{"formula": "Sc8C3P2", "sg": "C2/m", "xc": "DFT-r2SCAN", "DOS(EF) [per eV per atom]": 0.58}
{"formula": "Hf2Te3", "sg": "P-1", "xc": "r2SCAN+rVV10", "DOS(EF) [per eV per atom]": 0.47}
{"formula": "InCu5Sc6", "sg": "Cmmm", "xc": "DFT-r2SCAN", "DOS(EF) [per eV per atom]": 0.60}
{"formula": "Rh4MgLa2Ge3", "sg": "P-4m2", "xc": "DFT-r2SCAN", "DOS(EF) [per eV per atom]": 0.68}
{"formula": "CoMg2La3", "sg": "Cmmm", "xc": "DFT-r2SCAN", "DOS(EF) [per eV per atom]": 0.92}
{"formula": "Cs2Ce2CrSe6", "sg": "C2/m", "xc": "r2SCAN+rVV10", "DOS(EF) [per eV per atom]": 0.96}
{"formula": "Pd2Y3", "sg": "P4/mbm", "xc": "DFT-r2SCAN", "DOS(EF) [per eV per atom]": 0.68}
{"formula": "IrZr2Ge2", "sg": "P4/mbm", "xc": "DFT-r2SCAN", "DOS(EF) [per eV per atom]": 0.60}